Simulation summary

1. SnBiSbSe4 [I-4m2]: PBE heat of formation -0.26 eV per atom
2. tetragonal ordered Zr0.75Hf0.25O2 [No. 121]: MACE-MPA-0+D3(BJ) (machine-learned potential) heat of formation -3.61 eV per atom
3. tetragonal Ni3ErBa2O8 [No. 123]: PBE+U heat of formation -2.12 eV per atom
4. monoclinic Ga7P4As2Sb [No. 8]: r²SCAN (remark: doubtful: it includes the strain energy of another functional's geometry) heat of formation -0.43 eV per atom
5. monoclinic AlSc3O6 [No. 8]: PBE heat of formation -3.30 eV per atom
6. tetragonal Y6GaC2Pb [No. 123]: revPBE (remark: doubtful: it includes the strain energy of another functional's geometry) heat of formation -0.56 eV per atom
7. tetragonal CrTa2O6 [No. 136]: PBE+U heat of formation -3.05 eV per atom
8. tetragonal Cd7Ge [No. 123]: PBEsol heat of formation 0.06 eV per atom
9. rhombohedral Nb3Zr2N5 [No. 166]: PBE heat of formation -1.26 eV per atom
10. tetragonal ordered HgTe0.375Se0.25S0.375 [No. 99]: LDA (remark: doubtful: it includes the strain energy of another functional's geometry) heat of formation 0.25 eV per atom
11. orthorhombic AgBF4 [No. 63]: SevenNet-0+D3(BJ) (machine-learned potential) heat of formation -2.25 eV per atom
12. hexagonal GaLaO3 [No. 194]: PBE heat of formation -2.61 eV per atom